{"compound": "BiMgSbSr2", "space_group": "No. 36", "system": "Sb_Bi, at the allowed chemical potentials that minimize its formation energy", "method": "r2SCAN+rVV10 with HSE06 band edges", "defect formation energy ΔHD,q (q = 0, EF = EV) [eV]": -0.07}
{"compound": "rhombohedral GeTe", "system": "Ga_Ge, at the allowed chemical potentials that minimize its formation energy", "method": "r2SCAN+rVV10 with HSE06 band edges", "defect formation energy ΔHD,q (q = 0, EF = EV) [eV]": 0.74, "defect formation energy ΔHD,q (q = -1, EF = EV) [eV]": 0.74}
{"compound": "β-B2O3", "space_group": "No. 36", "system": "Al_B, at the allowed chemical potentials that minimize its formation energy", "method": "r2SCAN with HSE06 band edges", "defect formation energy ΔHD,q (q = 0, EF = EV) [eV]": 1.69, "defect formation energy ΔHD,q (q = -3, EF = EV) [eV]": 24.31, "defect formation energy ΔHD,q (q = -4, EF = EV) [eV]": 30.62}
{"compound": "alpha-Bi2O5Se", "space_group": "No. 39", "system": "S_O, 8d site (0.42, 0.15, 0.17), growth conditions most favorable to the defect", "method": "r2SCAN+rVV10 with HSE06 band edges", "defect formation energy ΔHD,q (q = +3, EF = EV) [eV]": 0.23, "defect formation energy ΔHD,q (q = 0, EF = EV) [eV]": 3.16, "defect formation energy ΔHD,q (q = -1, EF = EV) [eV]": 6.41, "defect formation energy ΔHD,q (q = -2, EF = EV) [eV]": 8.65}